Simulation summary

We ran r²SCAN on Mn substitution for Sc at the coincidence-lattice interface between Al3Sc(111) and O-terminated α-quartz SiO2(0001) (solute occupying an Sc site 1.1 Å from the interface plane, one per 0.87 nm², surface cells matched 3:4, rotated by 30°, SiO2 strained 1.7% and 1.7%) (remark: not checked against measurements; an idealized interface, with no sites tried inside the SiO2; the partner has distorted; a lower structure may exist) and found that its segregation energy from a substitutional site in bulk Al3Sc (negative if bound) is 0.01 eV.

When Si substituting for Al at the Σ5 (210)[001] symmetric tilt grain boundary in L12 Al3Sc (one solute atom per 1.12 nm²) is calculated with GGA-PBEsol (remark: not checked against measurements), the segregation energy from a substitutional site in bulk Al3Sc (negative if bound) (most stable site) is -0.46 eV.